At the r2SCAN level, the (001) face of Hf3P (No. 86) shows a surface energy of 2.06 J/m2.
At the ensemble Monte Carlo (on r2SCAN's valleys corrected by HSE06) level, BiSnO2Cl (No. 107) shows a mean velocity of electrons over their first 50 nm at 100 kV/cm of 1.00 10⁷ cm/s and a drift velocity of electrons at 100 kV/cm of 1.06 10⁷ cm/s.